Computed values

When the removal of one surface atom as H2O(g) on 1.6 HF nm⁻² adsorbed on fluorinated anatase TiO2(001) bearing 4.7 terminal F nm⁻² (1.28 nm² surface cell) is calculated with r²SCAN+rVV10 (remark: not checked against measurements; a rebuilt layer, which a real surface needn't reach; an upper bound), the minimum removal energy over the sites sampled, any ligands coming from the surface is 1.37 eV.